Crystal & Space group & Functional & Total magnetic moment per atom [Bohr magnetons per atom] \\
\hline
Cu$_{3}$BeS$_{4}$ & I-42m, no. 121 & r2SCAN & 0.00 \\